Calculated properties

crystal & space group & method & remark & result \\
\hline
TaAgCo$_{2}$ & P4/mmm & OFR2 & doubtful & mean Fermi velocity 2.385 10⁵ m/s \\
MgTiIrAl & F$\bar{4}$3m & DFT-PBEsol & - & volume 14.9 Å³ per atom \\